Computed values

RbSrI2Cl (space group P4/mmm, #123) by r2SCAN+rVV10 shifted to the HSE06 gap => onset of direct absorption at 1 per μm 4.91 eV, theoretical onset above band gap 0.33 eV, onset of direct absorption at 10 per μm 5.54 eV, direct absorption at 589 nm 0.00 per μm, efficiency of an ideal solar cell 0.5 μm thick by direct absorption 0.0 %
Rb2LiGaF6 (space group R-3m, #166) by r2SCAN shifted to the HSE06 gap => onset of direct absorption at 1 per μm 9.15 eV, theoretical onset above band gap 0.26 eV, onset of direct absorption at 10 per μm 9.61 eV, direct absorption at 589 nm 0.00 per μm, efficiency of an ideal solar cell 0.5 μm thick by direct absorption 0.0 %
Y(SeO3)F (space group P-1, #2) by r2SCAN shifted to the HSE06 gap => onset of direct absorption at 1 per μm 5.77 eV, theoretical onset above band gap 0.07 eV, onset of direct absorption at 10 per μm 6.22 eV, direct absorption at 589 nm 0.00 per μm, efficiency of an ideal solar cell 0.5 μm thick by direct absorption 0.0 %
BiSiF7 (space group P21, #4) by r2SCAN shifted to the HSE06 gap => onset of direct absorption at 1 per μm 7.61 eV, theoretical onset above band gap 0.51 eV, onset of direct absorption at 10 per μm 7.65 eV, direct absorption at 589 nm 0.00 per μm, efficiency of an ideal solar cell 0.5 μm thick by direct absorption 0.0 %
BaAc2PtO5 (space group P4/mbm, #127) by r2SCAN shifted to the HSE06 gap + spin-orbit coupling => onset of direct absorption at 1 per μm 3.66 eV, theoretical onset above band gap 0.20 eV, onset of direct absorption at 10 per μm 4.09 eV, direct absorption at 589 nm 0.00 per μm, efficiency of an ideal solar cell 0.5 μm thick by direct absorption 0.6 %
KPbSCl (space group R3m, #160) by r2SCAN+rVV10 shifted to the HSE06 gap => onset of direct absorption at 1 per μm 3.24 eV, theoretical onset above band gap 0.18 eV, onset of direct absorption at 10 per μm 3.92 eV, direct absorption at 589 nm 0.00 per μm, efficiency of an ideal solar cell 0.5 μm thick by direct absorption 2.3 %
Rb4AuBrCl2 (space group I4/mmm) by r2SCAN+rVV10 shifted to the HSE06 gap => onset of direct absorption at 1 per μm 4.37 eV, theoretical onset above band gap 0.14 eV, onset of direct absorption at 10 per μm 4.42 eV, direct absorption at 589 nm 0.00 per μm, efficiency of an ideal solar cell 0.5 μm thick by direct absorption 0.0 %
NaLi2CuF6 (space group R3) by r2SCAN shifted to the HSE06 gap => onset of direct absorption at 1 per μm 4.46 eV, theoretical onset above band gap 0.23 eV, onset of direct absorption at 10 per μm 4.59 eV, direct absorption at 589 nm 0.00 per μm, efficiency of an ideal solar cell 0.5 μm thick by direct absorption 0.0 %
Tl2B2S5 (space group Cmcm, #63) by r2SCAN+rVV10 shifted to the HSE06 gap => onset of direct absorption at 1 per μm 3.02 eV, theoretical onset above band gap 0.14 eV, onset of direct absorption at 10 per μm 3.38 eV, direct absorption at 589 nm 0.00 per μm, efficiency of an ideal solar cell 0.5 μm thick by direct absorption 4.3 %
C10H10O6 (space group P-1, #2) by r2SCAN+rVV10 shifted to the HSE06 gap => onset of direct absorption at 1 per μm 4.49 eV, theoretical onset above band gap 0.05 eV, onset of direct absorption at 10 per μm 4.56 eV, direct absorption at 589 nm 0.00 per μm, efficiency of an ideal solar cell 0.5 μm thick by direct absorption 0.0 %
SrPb2NpO6 (space group R3) by r2SCAN shifted to the HSE06 gap => onset of direct absorption at 1 per μm 3.87 eV, theoretical onset above band gap 0.44 eV, onset of direct absorption at 10 per μm 4.05 eV, direct absorption at 589 nm 0.00 per μm, efficiency of an ideal solar cell 0.5 μm thick by direct absorption 0.6 %
KPb2AcCl8 (space group Pmmm, #47) by r2SCAN shifted to the HSE06 gap + spin-orbit coupling => onset of direct absorption at 1 per μm 4.40 eV, theoretical onset above band gap 0.52 eV, onset of direct absorption at 10 per μm 4.62 eV, direct absorption at 589 nm 0.00 per μm, efficiency of an ideal solar cell 0.5 μm thick by direct absorption 0.0 %